Simulation summary

We ran r²SCAN on the (11-20) surface of α-NiS in P63/mmc (5.1 Å film) and found that its DOS within ~0.4 eV of E_F is 0.768 states/eV per atom. We ran r²SCAN on a neutral tungsten-on-iridium antisite defect (WIr) in orthorhombic NbWIr2O8 (niobium tungsten iridium oxide) in Cmmm (supercell of 24 atoms) (remark: doubtful) and found that its DOS within ~0.4 eV of E_F is 0.338 states/eV per atom.